Calculated properties

1. TiSe2 in Pbca, #61: GGA-PBEsol min. optical phonon freq. at Γ (imag. as negative) 57.86 cm^-1
2. PdAg5 in P-62m, #189: r²SCAN min. optical phonon freq. at Γ (imag. as negative) 69.52 cm^-1